First-principles data

We ran r2SCAN with semicore states on a Ga atom (bonded to 4 O at 1.82 to 1.90 Å) (the higher in coupling of 2 such) in amorphous Ga-Zn oxide (Ga:Zn = 5:1) (defect-free, quenched sample 5) (remark: such values missed their lab check; a learned potential made the glass) and found that its ⁷¹Ga QCC (C_Q) is 20.1 MHz. When a Ga atom (bonded to 4 O at 1.81 to 1.86 Å) in amorphous Ga-Zn oxide (Ga:Zn = 2:1) (defect-free, quenched sample 7) is calculated with r2SCAN with semicore states (remark: such values missed their lab check; a learned potential made the glass; the sign means little, as η is near 1), the ⁷¹Ga QCC (C_Q) is -11.8 MHz. When a Ga atom (bonded to 4 O at 1.84 to 1.96 Å) in amorphous oxide of In and Ga in the atomic ratio 1:5 (sample 6, generated by quenching, no defect introduced) is calculated with r2SCAN with semicore states (remark: such values missed their lab check; a learned potential made the glass), the ⁷¹Ga QCC (C_Q) is -30.2 MHz. We ran r2SCAN with semicore states on a Ga atom (bonded to 4 O at 1.81 to 1.88 Å) (the 3rd highest in coupling of 3 such) in amorphous In-Ga-Zn-O (In:Ga:Zn = 1:2:1) (sample 6, generated by quenching, no defect introduced) (remark: such values missed their lab check; a learned potential made the glass; the sign means little, as η is near 1) and found that its ⁷¹Ga QCC (C_Q) is -18.5 MHz. When a Ga atom (bonded to 5 O; to 4 O without the defect; 4.00 Å from the defect) at interstitial H (charge -1; as H on metal; nearest metals Zn at 1.7 Å, Zn at 1.7 Å, Ga at 2.6 Å, Ga at 3.1 Å and In at 3.3 Å) in amorphous In-Ga-Zn-O (In:Ga:Zn = 1:4:1) is calculated with r²SCAN (remark: such values missed their lab check; a learned potential made the glass; usually not the lowest form at this charge), the ⁷¹Ga QCC (C_Q) is -12.7 MHz and the electric field gradient asymmetry parameter is 0.59. We ran LAK on r2SCAN geometries on a Ga atom (bonded to 5 O; 3.84 Å from the defect) at an O vacancy holding one H (charge -1; as H on metal; the missing O was bonded to 1 In, 1 Ga and 1 Zn; nearest metals In at 1.8 Å, Zn at 2.1 Å, Ga at 2.3 Å, In at 3.2 Å and In at 3.3 Å) in amorphous In-Ga-Zn-O (In:Ga:Zn = 2:3:1) (remark: such values missed their lab check; a learned potential made the glass; it may ionize in a larger cell; metals trap two of the electrons, and in HSE06 such forms are almost never as stable as charge +1; includes a lasting rearrangement of the glass) and found that its ⁷¹Ga QCC (C_Q) is -11.7 MHz. We ran r2SCAN with semicore states on a Ga atom (bonded to 4 O at 1.84 to 1.90 Å) (the higher in coupling of 2 such) in amorphous oxide of In and Ga in the atomic ratio 1:2 (sample 4, generated by quenching, no defect introduced) (remark: such values missed their lab check; a learned potential made the glass) and found that its ⁷¹Ga QCC (C_Q) is 18.9 MHz. When a Ga atom (bonded to 4 O; 3.56 Å from the defect) at an O vacancy (charge 0; the missing O was bonded to 2 Ga and 1 Zn; nearest metals Ga at 1.4 Å, Zn at 1.9 Å, Ga at 2.0 Å, Ga at 3.3 Å and Ga at 3.4 Å) in amorphous Ga-Zn oxide (Ga:Zn = 1:1) is calculated with HSE06 on r2SCAN geometries (remark: such values missed their lab check; a learned potential made the glass; the sign means little, as η is near 1), the ⁷¹Ga QCC (C_Q) is -15.2 MHz. We ran LAK on r2SCAN geometries on a Ga atom (bonded to 4 O; 3.67 Å from the defect) at interstitial H (charge +1; as a hydroxyl; nearest metals Ga at 2.4 Å, Ga at 2.7 Å, Ga at 3.1 Å, Ga at 3.3 Å and Ga at 3.3 Å) in glassy Ga2O3 (remark: such values missed their lab check; a learned potential made the glass) and found that its ⁷¹Ga QCC (C_Q) is 13.0 MHz. When a Ga atom (bonded to 4 O; 3.92 Å from the defect) at interstitial H (charge -1; as a hydroxyl; nearest metals Ga at 2.5 Å, In at 2.7 Å, In at 2.9 Å, In at 2.9 Å and In at 3.0 Å) in amorphous In-Ga-Zn-O (In:Ga:Zn = 3:2:1) is calculated with r²SCAN (remark: such values missed their lab check; a learned potential made the glass; it may ionize in a larger cell; metals trap two of the electrons, and in HSE06 such forms are almost never as stable as charge +1; includes a lasting rearrangement of the glass), the ⁷¹Ga QCC (C_Q) is -19.4 MHz and the electric field gradient asymmetry parameter is 0.78. We ran LAK on r2SCAN geometries on a Ga atom (bonded to 4 O; 3.98 Å from the defect) at interstitial H (charge +1; as a hydroxyl; nearest metals Zn at 2.4 Å, Zn at 2.5 Å, Zn at 2.5 Å, Zn at 2.6 Å and Zn at 2.6 Å) in amorphous oxide of Ga and Zn in the atomic ratio 1:5 (remark: such values missed their lab check; a learned potential made the glass) and found that its ⁷¹Ga QCC (C_Q) is -13.2 MHz. When a Ga atom (bonded to 5 O; to 4 O without the defect; 3.37 Å from the defect) at interstitial H (charge -1; as H on metal; nearest metals Zn at 1.7 Å, Ga at 1.9 Å, Ga at 2.8 Å, In at 2.8 Å and Zn at 2.9 Å) in amorphous In-Ga-Zn-O (In:Ga:Zn = 1:3:6) is calculated with LAK on r2SCAN geometries (remark: such values missed their lab check; a learned potential made the glass; usually not the lowest form at this charge), the ⁷¹Ga QCC (C_Q) is 19.2 MHz.